Simulation summary

Q: What does r2SCAN molecular dynamics give for one impact of a neutral 15 eV Ar atom on amorphous SiO2 with 1.4 free OH per nm² (incident along the normal, aimed at a point 0.1 Å from the highest Si atom, on a line that passes 1.28 Å from O at the top and 1.96 Å from H 0.1 Å above the top, slab at 0 K, depths below the host's highest atom, negative above it) (remark: one trajectory, not a mean; a learned potential made the glass)?
A: The distance from the projectile to the nearest atom at 1.3 fs is 3.35 Å, the distance from the projectile to the nearest atom at 8.8 fs is 2.77 Å, the distance from the projectile to the nearest atom at 16.3 fs is 2.26 Å, the distance from the projectile to the nearest atom at 25.3 fs is 1.98 Å, the distance from the projectile to the nearest atom at 35.8 fs is 1.76 Å and the distance from the projectile to the nearest atom at 40.3 fs is 1.81 Å.

Q: What does B3LYP-D4/C-PCM give for transition state 1 of the aqueous Si(NHSiH$_{3}$)$_{3}$-NH$_{2}$ + HF reaction (Si-N cleavage, silicon nitride cluster model) (3 further explicit waters, etchant at 1 mol/L, associative path; at this point: Si-F forms)?
A: The Si(central)–N(leaving) bond length is 1.852 Å, the magnitude of the imaginary frequency ν‡ is 96 cm⁻¹, the r(Si–F, forming) is 2.316 Å and the entering group–reaction centre–leaving group angle is 77 °.

Task: estimate the r2SCAN+rVV10 result for an isolated slab with 6 metal-atom layers built from bulk P42/nmc HfO$_{2}$ in the (112) orientation (symmetry-restricted bare slab, Miller indices for a 3.6 × 3.6 × 5.2 Å cell) (remark: not checked against measurements).
Answer: parent-crystal ΔE vs. bulk monoclinic (P21/c) 127.8 meV per cation

Q: What does PBE0-D3(BJ)//ωB97X-D3(BJ) give for the gas-phase dissociative ionization e⁻ + RuCpMe → RuMe + Cp⁺ + 2 e⁻ (remark: not checked against measurements)?
A: The 0 K thermochemical limit for the reaction is 11.97 eV.